DFT results

* Ge2 Mg1 (P6/mmm, no. 191): DFT-HSE06 (remark: doubtful: it relaxed to a cell whose proportions differ from the given one's by over 8%) calculated bandgap energy 0.00 eV
* Ni8Al (I4/mmm): DFT (LDA) magnetization M 0.28 μB per atom
* Be1 Rb1 Sb1 (P6₃/mmc, no. 194): PBEsol+D3 CBM effective mass 0.34 m₀
* La2MnAlO6 (R-3): PBEsol+SOC magnetization M 0.40 μB per atom
* CdHg7S6Se2 (P3m1): MACE-MPA-0 (machine-learned potential) lowest q = 0 optical phonon frequency ν_opt (minus sign if imaginary) 13.63 1/cm
* Br1 F2 I3 Rb2 (Cmcm, no. 63), Amm2 site ordering, fraction of unlike pairs = 50%: DFT-HSE06 formation energy per atom -1.43 eV per atom
* Pt1 S8 Sn1 Ti2 (P2/m, no. 10), +1% isotropic strain within the (001) plane: rev-vdW-DF2 electronic density of states near the Fermi level (within about 0.4 eV) 0.249 states/eV per atom, E_strain 1.523 meV per atom, average in-plane stress (tensile positive) 1.356 GPa
* Bi2In2Sb2Te9 (C2/m): rev-vdW-DF2 electronic density of states near the Fermi level (within about 0.4 eV) 0.259 states/eV per atom